(110)-oriented tetragonal CoNi$_3$ surface (No. 123), 5.2 Å film; MEAM (force field); surface energy 2.0 J/m²
(100)-oriented tetragonal NpAs$_2$ surface (No. 129), 3.9 Å film; GGA-PBEsol; surface energy 1.3 J/m²